Calculated properties

When the elementary step HCOOH* → HCO* + OH* over Ir(111) in the presence of 2.9 preadsorbed PF₃ species per nm² (slab area 1.03 × 10⁻¹⁴ cm² per cell) is calculated with rev-vdW-DF2, the stretched C-O bond length in the TS geometry (bond breaking) is 1.97 Å, the rigid-slab imaginary frequency at the first-order saddle point, given as a positive number is 241 1/cm, the q_ads(TS), net Bader charge is -0.58 e and the ZPE correction to the forward barrier is -0.04 eV.
When gaseous WCl5(NHMe2) (name: pentachloro(dimethylamine)tungsten) is calculated with G0W0@ωB97X-D3(BJ)//ωB97X-D3(BJ) (remark: not checked against measurements), the vertical ionization energy from occupied level 19 (counted from the HOMO, degenerate levels as one) is 16.5 eV, the vertical ionization energy from occupied level 20 (counted from the HOMO, degenerate levels as one) is 17.2 eV, the vertical ionization energy from occupied level 21 (counted from the HOMO, degenerate levels as one) is 18.3 eV, the vertical ionization energy from occupied level 22 (counted from the HOMO, degenerate levels as one) is 22.4 eV, the vertical ionization energy from occupied level 23 (counted from the HOMO, degenerate levels as one) is 24.0 eV and the vertical ionization energy from occupied level 24 (counted from the HOMO, degenerate levels as one) is 24.3 eV.